Crystal & Symmetry & Case & Functional & Result \\
\hline
Ga₂Al₃CoNb₃ & P6̄2m & in the Nb₃CoAl₃Si₂ lattice & r2SCAN meta-GGA & net spin moment 0.20 μ_B/atom \\
GaCd₂CsSe₄ & I4̄2m & - & r²SCAN+D3(BJ)-ATM & computed direct gap Eg,dir 0.590 eV \\